Simulation summary

amorphous SiO2 with 4.1 OH/nm², reaction O-[C3H9Si]* + Ru(EtCp)2 → O-Ru(EtCp)* + [C3H9Si]EtCp (Ru(EtCp)2 = bis(ethylcyclopentadienyl)ruthenium) at a full inhibitor layer of (diethylamino)trimethylsilane (bound by SiMe3(NEt2) + H* → SiC3H9* + C4H11N; 2.8 per nm²), less one molecule per cell,, A = 1.45 nm², P = 10 Pa by transition-state theory on HSE06-D3(BJ)//r2SCAN+rVV10 (remark: not checked against measurements; a higher saddle may lie on the way; from a constrained structure, not a true saddle; one patch of a glass that a learned potential made; the slab has a lower form; with estimated vibrations) => log10 of the net rate per site in s⁻¹, ignoring competing reactions (150 °C) -44.4, log10 of the net rate per site in s⁻¹, ignoring competing reactions (250 °C) -36.5, log10 of the net rate per site in s⁻¹, ignoring competing reactions (350 °C) -31.2
amorphous Si3N4 with 4.3 NH2 and 4.3 NH per nm², reaction N-[C2H6ClSi]* + Hf(NMe2)4 → N-Hf(NMe2)3* + [C2H6ClSi]NMe2 (Hf(NMe2)4 = tetrakis(dimethylamido)hafnium) at a full inhibitor layer of dichlorodimethylsilane (bound by SiMe2Cl2 + H* → SiC2H6Cl* + HCl; 2.6 per nm²), less one molecule per cell,, 1.16 nm² cell, gas at 10 Pa by transition-state theory on r2SCAN+rVV10 (remark: not checked against measurements; a higher saddle may lie on the way; an unconfirmed saddle; its edge-sharing tetrahedra may be unusually reactive; one patch of a glass that a learned potential made; the slab has a lower form; with estimated vibrations) => log10 of the net rate per site in s⁻¹, ignoring competing reactions (150 °C) -31.3, log10 of the net rate per site in s⁻¹, ignoring competing reactions (250 °C) -26.5, log10 of the net rate per site in s⁻¹, ignoring competing reactions (350 °C) -23.2